Calculated properties

CuScO2, doped with 10^19.5 cm⁻³ Mg, grown at 1100 °C with anion share 0.7 and copper share 0.5; HSE06 defect energies in mass-action equilibrium; dopant chemical potential relative to saturation -0.266 eV